[non-SCC DFTB (tight binding)] SiO2 (P6222): energy per atom referenced to the C2221 structure = -2.91 meV/atom